Computed values

PBEsol run on BaAuAl2Ge (I4mm), neutral Ge vacancy, 25-atom cell, from the pure elements finished: defect formation enthalpy ΔHf = 2.2 eV
r2SCAN run on AuTa4SiC2 (P-6m2), Cu_{Au} defect, 1 in 4 finished: ΔE_sub = 0.8 eV
HSE06 run on HfAsP (P4/nmm), (100) surface plane, 3.6 Å film (remark: doubtful: it includes the strain energy of another functional's geometry) finished: surface formation energy = 0.8 J/m²
HSE06 run on Ga3N2P (C2), (100) surface plane, 5.1 Å film finished: electron affinity (EA) = 4.1 eV
optB86b-vdW run on MoBr4 (C2/m) finished: calculated E_gap = 0.0 eV
optB86b-vdW run on Sc3SeS2 (Immm), (001) surface plane, 11.1 Å film finished: N(E) within ~0.2 eV of EF = 0.623 states/eV per atom
r2SCAN run on CsFeGaF6 (P312), (11-20) surface, 5.4 Å film finished: electron affinity (EA) = 2.1 eV
PET-OMat-S (machine-learned potential) run on Rh2Pd3 intermetallic (R-3m) finished: V/N = 15 Å^3/atom
HISS run on Al3InBAs5 (R3m), (11-20) surface plane, 5.9 Å film finished: calculated minimum vertical band gap = 0.798 eV
PET-MAD-S 1.6 (machine-learned potential) run on Pt9CuZn2 intermetallic (P4/mmm), Li_{Zn} defect, 1 in 8 finished: ΔE_sub = -0.3 eV
AM05 run on Cs3KCl4 (Cmmm), neutral Cs-on-K antisite, 32-atom cell, from the pure elements (remark: doubtful: it includes the strain energy of another functional's geometry) finished: defect formation enthalpy ΔHf = -0.1 eV
PBEsol run on Na2SrCoO4 (I-4) finished: lowest optical-branch frequency at the BZ center (negative for an imaginary mode) = 112.5 1/cm
r2SCAN+SOC run on NbW2Mo8 intermetallic (C2/m), (100) surface plane, 11.2 Å film (remark: doubtful: it includes the strain energy of another functional's geometry) finished: surface formation energy = 3.7 J/m²
optB88-vdW run on Ca6AuAg intermetallic (I4/mmm), (100) surface plane, 13.0 Å film finished: N(E) within ~0.2 eV of EF = 0.945 states/eV per atom
rVV10 run on Mo3VS6Se2 (P3m1), neutral V-on-S antisite (site 6 of 6), 36-atom cell, from the pure elements finished: defect formation enthalpy ΔHf = 3.9 eV
HSE06 run on Y2IrGa3 intermetallic (P6_3/mmc), (10-10) surface plane, 9.4 Å film (remark: doubtful: it includes the strain energy of another functional's geometry) finished: surface formation energy = 1.2 J/m²
r2SCAN run on ZrAuIn intermetallic, (10-10)-oriented slab, about 12 Å thick (on the ordered crystal's own axes), with Cu for the outermost Au finished: work function Φ = 3.7 eV
r2SCAN run on KSmPdO3 (C2/m), (100) surface, 6.3 Å film (remark: doubtful: the cell isn't fully relaxed) finished: calculated E_gap = 0.4 eV
r2SCAN run on CaPd2In7 intermetallic (I4/mmm), (100) surface plane, 4.6 Å film finished: surface formation energy = 0.8 J/m²
optPBE-vdW run on CoRuP2 (cobalt ruthenium phosphide) (P2_1/m), (001) surface plane, 17.3 Å film finished: N(E) within ~0.2 eV of EF = 0.478 states/eV per atom
PET-OMat-S (machine-learned potential) run on RuRhCo (I4mm) finished: C44 = 188.3 GPa, ν (Hill average) = 0.227, polycrystalline longitudinal elastic wave velocity vl = 6.008 km s⁻¹, speed of sound (shear waves, polycrystal) = 3.570 km s⁻¹, elastic Debye temperature θD = 502.2 K
PET-OMAD-S (machine-learned potential) run on Si7C3 (Cm), Sb_{Si} defect (site 4 of 7), 1 in 21 finished: ΔE_sub = 1.6 eV
r2SCAN run on Ca2Ti2SnO8 (calcium titanium tin oxide) (C2/m), (110) surface plane, 5.3 Å film finished: surface formation energy = 0.9 J/m²
HSE06+D3 run on WMoS2Se2 (C2/m) finished: unit-cell parameter a = 26.66 angstrom, unit cell dimension b = 3.204 angstrom, lattice constant c = 5.551 angstrom, ρ = 7.187 g/cm^3, mean nearest-neighbour distance = 2.427 angstrom, interaxial angle β in the conventional cell = 102.0 deg